Simulation summary

Stillinger-Weber (force field) run on Hg2SSe [Pmc21] finished: lowest optical phonon at the zone centre (negative if imaginary) = 47.68 cm⁻¹
GGA-PBEsol run on YSc6N7 [R-3m], -1% biaxial strain in the (0001) plane finished: volume = 11.4 Å³/atom
GGA-PBEsol run on Au1 Sn3 [Fm-3m] (remark: doubtful: it includes the strain energy of another functional's geometry) finished: formation energy = 0.05 eV/atom
HSE06@PBE run on Bi1 Sb1 Se1 Te2 [C2/m], C2/m order with 67% unlike pairs (remark: doubtful: the step to a band edge, which was taken from another method's bands, may not hold here) finished: calculated band gap = 0.00 eV
rev-vdW-DF2 run on H12 N6 Ni1 O4 [C2/m], +3.6% uniaxial strain along [010] finished: volume = 8.3 Å³/atom
GGA-PBE run on Li4TiO4 [Cmcm], +0.5% uniaxial strain along [001] finished: longest distance from Ti to its first shell of neighbours = 1.842 Å, mean transverse strain = -0.149 %
r²SCAN run on CO2 [P6222], at 6 GPa finished: change in volume = -2.179 %
GGA-PBE run on Mo1 N2 Zr1 [P-6m2] finished: density of states within about 0.2 eV of the Fermi level = 0.421 states/eV per atom, mean Fermi velocity = 2.431 10⁵ m/s
r²SCAN+rVV10 run on As2 Ni1 O6 [P-31m] finished: magnetic moment = 0.22 μB/atom
GGA-PBEsol run on beta-tritin tetranitride [P6_3/m] finished: energy relative to the P31c structure = -3.05 meV/atom
PBE+U run on C2 Na2 Ni1 O6 [R-3] finished: calculated gap between filled and empty bands at the mesh's k-points, which can be wider than the band gap (0 if under 0.1 eV) = 3.86 eV
MACE-MPA-0 (machine-learned potential) run on YSc2AlN4 [R-3m] finished: shear modulus (Hill average) = 120.1 GPa, Young's modulus (Hill average) = 297.1 GPa, elastic constant C11 = 351.3 GPa, elastic constant C12 = 121.8 GPa, elastic constant C13 = 86.26 GPa, elastic constant C33 = 400.0 GPa
GGA-PBEsol run on L21 TaFe2Al finished: volume = 12.5 Å³/atom
GGA-PBE run on ScGa3O6 [P-3m1] (remark: without LO-TO splitting) finished: highest zone-center phonon = 638 cm-1
r²SCAN run on Hf3 N6 Ta1 Ti2 [C2/m], -3% biaxial strain in the (001) plane finished: density of states within about 0.4 eV of the Fermi level = 0.377 states/eV per atom, energy relative to the unstrained cell = 39.11 meV/atom, mean in-plane stress, positive in tension = -19.72 GPa
GGA-PBE run on SnSiO4 [Cmmm], +1.6% biaxial strain in the (100) plane finished: energy relative to the unstrained cell = 7.468 meV/atom, mean in-plane stress, positive in tension = 7.342 GPa
PBE+D3 run on α-sodium aluminum dioxide finished: volume = 9.5 Å³/atom
EAM (force field) run on Ag1 Mo3 [Pm-3m] (remark: without LO-TO splitting) finished: highest zone-center phonon = 204 cm-1
LDA run on distrontium iridium tetroxide [I4/mmm], at 3 GPa finished: density of states within about 0.2 eV of the Fermi level = 0.475 states/eV per atom
PET-MAD-S 1.6 (machine-learned potential) run on Ga1 In1 Os2 Zn4 [R-3m] finished: elastic constant C11 = 218.6 GPa, elastic constant C12 = 135.8 GPa, elastic constant C13 = 112.7 GPa, elastic constant C33 = 238.8 GPa, elastic constant C44 = -7.14 GPa
GGA-PBE run on Al1 As1 In2 Sb2 [P3m1], +2.4% biaxial strain in the (0001) plane finished: lowest optical phonon at the zone centre (negative if imaginary) = 33.35 cm⁻¹
LDA run on ScBN2 [Pna21] (remark: doubtful) finished: hole mass (harmonic mean over directions) = 3.256 m_e
HSE06@PBE run on thallium thiogallate [P-6m2] finished: calculated smallest direct gap = 1.105 eV [observed: TlGaS2 (monoclinic, C2/c): smallest direct gap = 2.62 eV (single crystal, low temperature, exciton peak plus estimated exciton binding energy, exciton absorption)]
HSE06@PBE run on Sn2Ge2Se3Te [Pm] finished: calculated smallest direct gap = 0.905 eV